## 4H-SiC, Pt_i defect, M_tot = 0 μ_B at q = 0, M_tot = 1 μ_B at q = -1
DD-r2SCAN results
remark: from an extrapolated curve; such barriers missed their lab check, and real ones can be far lower
classical electron capture barrier at charge 0 from the configuration coordinate diagram: 0.01 eV
Marcus barrier for electron capture in charge state 0: 0.01 eV
nonradiative hole capture barrier in the Marcus approximation, charge state -1 before capture: 1.49 eV

## methanol adsorbed on clean Mo(110), coverage 0.89 × 10¹⁴ cm⁻², molecular state
RPA@PBEsol//r2SCAN+rVV10 results
remark: not checked against measurements; at best metastable, as a reacted form is lower in r2SCAN+rVV10
adsorbate binding energy Eb (more negative = stronger binding): -0.73 eV

## an N dangling bond (backed by two Al and one Ga) near the interface of Si3N4 on the polar faces of Al0.25Ga0.75N, 0.8 Å into the Al0.25Ga0.75N from interface 2, the N face, (000-1), of Al0.25Ga0.75N against Si3N4, total charge 0, reaction: N-H + H′2 → N-H′ + HH′
DFT-HSE06 results
remark: one path at one site in one model; an end point may not be fully relaxed; not checked against measurements
initial-state energy relative to the isolated neutral passivated site and gas-phase H2: 0.41 eV

## reaction Pt(CH3)3(Cp)* → Pt(CH2)(CH3)2(Cp)* + H* on Si-terminated PtSi(011) (axes b < a < c)
rev-vdW-DF2 results
remark: this method puts whole depositions too far uphill
reaction energy with each species adsorbed separately: -2.20 eV

## non-crystalline In–Ga–Zn oxide with [In]:[Ga]:[Zn] = 4:2:3, O atom (bonded to 2 In and 1 Zn; 2.67 Å from the defect) at an O vacancy (charge +2; the missing O was bonded to 4 In; nearest metals In at 2.3 Å, In at 2.3 Å, In at 2.6 Å, In at 2.6 Å and In at 3.3 Å)
DFT-r2SCAN results
remark: not checked against measurements; a learned potential made the glass; without the cell's charged background, about 0.2 eV higher per unit of positive charge; with the core hole its sign may differ
O 1s binding energy shift in the initial-state approximation, relative to the O mean in the pristine film: -0.10 eV
initial-state oxygen 1s core-electron binding energy minus that of the same atom without the defect: 0.54 eV

## amorphous InGaZnO4 of low density (5.53 g/cm³), Ga atom (bonded to 4 O; 2.48 Å from the defect) at an O vacancy (charge 0; the missing O was bonded to 1 In and 2 Ga; nearest metals Ga at 1.6 Å, In at 1.7 Å, Ga at 2.5 Å, Zn at 3.0 Å and Ga at 3.5 Å)
HSE06 on r2SCAN geometries results
remark: such values missed their lab check; a learned potential made the glass
quadrupole interaction constant C_Q of the ⁷¹Ga nucleus: 19.7 MHz

## gas-phase ion-pair formation e⁻ + InMe(NEt2) → InMe⁻ + NEt2⁺ (rearranged) + e⁻
ωB97M-V//ωB97X-D3(BJ) results
remark: not checked against measurements
thermochemical threshold at 0 K: 6.01 eV

## α-cristobalite SiO2(101) surface with 4.9 single silanol groups per nm², O atom (in Cl3H2Hf2O3; bonded to 2 Hf) of the adsorbed product of the step Hf-O-H* + HfCl4 → Hf-O-HfCl3* + HCl (earlier: HfCl4 binds at O-H and loses Cl as HCl, then H2O replaces the grafted group's Cl with OH, releasing HCl (three times)), adsorption density 0.61 nm⁻²
HSE06 ΔSCF on r2SCAN+rVV10 geometries results
remark: its lab check passed, but had no case like this; the product may have lower forms
oxygen 1s ionisation energy referred to the adsorbate-free surface's vacuum level after calibration against a single measured line: 536.42 eV
O 1s chemical shift referenced to the substrate's own O 1s line: -1.53 eV